DFT results

* CoAg2Al2 (I4mm): r²SCAN+rVV10 density of states within about 0.4 eV of the Fermi level 0.375 states/eV per atom, spin polarisation near the Fermi level -21.28 %, largest spin moment on one atom 1.232 μB
* Ni3Ta (Pm-3n): r²SCAN+rVV10 density of states within about 0.4 eV of the Fermi level 0.830 states/eV per atom
* Cr8V3Ti (P-4m2): GGA-PBEsol density of states within about 0.4 eV of the Fermi level 1.081 states/eV per atom, energy of mixing from TiCr2 and VCr2 in the Fd-3m structure -4.831 meV/atom
* CaMg4Sn3 (P4/mmm): GGA-PBEsol density of states within about 0.4 eV of the Fermi level 0.284 states/eV per atom
* Al3Pd2U (P6/mmm), neutral Vac_Al center, 36-atom supercell: r²SCAN (remark: not the ground state) density of states within about 0.4 eV of the Fermi level 0.683 states/eV per atom, spin polarisation near the Fermi level 41.01 %, net spin moment of the cell 14.98 μB, largest spin moment on one atom 2.375 μB
* NbS (P3m1), Ga substituting for Nb, 1 in 18: GGA-PBEsol density of states within about 0.4 eV of the Fermi level 0.591 states/eV per atom
* Co7Hf4Ge6 (Im-3m), Ni_Co center (6-fold site), 7.14% Ni-doped: HSE density of states within about 0.4 eV of the Fermi level 0.364 states/eV per atom
* BiCa (P4/mmm): GGA-PBEsol density of states within about 0.4 eV of the Fermi level 0.388 states/eV per atom
* GaV6N (R-3): GGA-PBEsol density of states within about 0.4 eV of the Fermi level 0.978 states/eV per atom
* Co7Ni2Cu (P3m1): AM05 density of states within about 0.4 eV of the Fermi level 0.979 states/eV per atom, spin polarisation near the Fermi level -62.32 %, largest spin moment on one atom 1.645 μB
* Y8CSe3S4 (R-3m), neutral Y interstitial, 32-atom cell: HSE density of states within about 0.4 eV of the Fermi level 0.324 states/eV per atom
* Al2Pt7CaBa2 (C2/m): optB88-vdW density of states within about 0.4 eV of the Fermi level 0.390 states/eV per atom